Computed values

formula	space group	system	method	result
Ba2InNbO6	P4/mmm	biaxial ε∥ = +1%, (001) plane	HSE06@PBE	theoretical Eg^dir 3.359 eV
Mg5O7Zn2	C2/m	under uniaxial strain of +4.5% in the [010] direction, other dimensions fixed	MACE-MPA-0+D3(BJ) (machine-learned potential)	elastic strain energy 14.14 meV atom⁻¹; applied uniaxial stress (σ > 0 for tension) 9.655 GPa
Hf3Nb4	Fmm2	uniaxial [010] strain of -0.5%	PET-OMat-S (machine-learned potential)	elastic strain energy 0.135 meV atom⁻¹; applied uniaxial stress (σ > 0 for tension) -0.425 GPa
W2V2SeTe7	Pm	on the lattice of W2Mo2SeTe7	rev-vdW-DF2	average DOS within approximately ±0.4 eV of the Fermi level 0.514 states/eV per atom